DFT results

crystal & system & functional & remark & result \\
\hline
a-SiO$_2$ (4.1 OH/nm²) & reaction ethanedithiol → C2H5S2* + H* (by S-H scission, opening one of the surface's Si-O bonds; ethanedithiol = 1,2-ethanedithiol), supercell area of 1.45 nm² & ωB97M-V//r²SCAN+rVV10 & r2SCAN+rVV10 missed its lab check on barriers; one patch of a glass that a learned potential made; the slab has a lower form & activation barrier (from the adsorbed state) 1.66 eV; transition-state energy (relative to the separated reactants) 0.78 eV \\
mono-H-terminated Si(111), one H per top-layer Si & etch step (*Si)Si(OH)3 + H2O(g) → *SiH + Si(OH)4(g) (H2O breaking the last Si-Si back bond), cell area 1.15 nm² & rev-vdW-DF2//r²SCAN+rVV10 & r2SCAN+rVV10 missed its lab check on barriers; the reference surface relaxed to a lower form & activation barrier (from the adsorbed state) 1.39 eV; transition-state energy (relative to the separated reactants) 0.93 eV; reverse barrier (from the adsorbed products) 1.91 eV \\